Calculated properties

arsenopyrite-type RuSbTe | r2SCAN | density ρ: 8.64 g/cm3 | decomposition energy (negative if stable): -37 meV per atom | atomisation energy per atom: 4.08 eV atom⁻¹; vs experiment: density = 8.87 g/cm³ (arsenopyrite type, 298 K, X-ray density)
Fe2SrNaO6 (space group Fm-3m), transition: Curie | r2SCAN linear response, Monte Carlo | Curie temperature from linear response: 741 K
Cu2BaGeO4 (space group I222) | HSE06 | E_f: -1.6 eV atom⁻¹
Cr2RbSbSe2 (space group P-6m2) | r2SCAN with spin-orbit coupling in second variation | r2SCAN m_orb at the site with the largest local moment: 0.002 Bohr magnetons